Simulation summary

Formula  Symmetry  Case  Theory  Remark  Formation energy E_f [eV]
HfPd5Cu2  C2/m  neutral Pd-on-Cu antisite, 32-atom cell, from the pure elements  r2SCAN meta-GGA  -  0.34
Ga4NAs3  Amm2  neutral N vacancy, 32-atom cell, from the pure elements  PET-OMat-S (machine-learned potential)  -  1.06
tantalum molybdenum carbide (Ta6MoC7)  No. 12  neutral vacant tantalum site (site 1 of 3), pure-element reservoirs, 42-atom supercell  rev-vdW-DF2  doubtful: it includes the strain energy of another functional's geometry  4.02
Co3C2Se2O10  No. 12  neutral cobalt antisite on the selenium site, pure-element reservoirs, 34-atom supercell  AM05  doubtful: it includes the strain energy of another functional's geometry  0.49
anhydrous magnesium oxalate (MgC2O4)  No. 14  neutral interstitial copper atom, pure-element reservoirs, 28-atom supercell  r2SCAN meta-GGA  doubtful  3.55
SrPt2ZnIn  I-4m2  neutral Pt vacancy, 25-atom cell, from the pure elements  r2SCAN meta-GGA  -  1.73
PbCdSeTe  No. 160  neutral selenium antisite on the lead site, pure-element reservoirs, 28-atom supercell  PET-OMat-S (machine-learned potential)  -  1.83
scandium thallium bismuth selenide (ScTl2BiSe4)  No. 10  neutral thallium antisite on the bismuth site, pure-element reservoirs, 32-atom supercell  DFT-LDA  doubtful: it includes the strain energy of another functional's geometry  0.97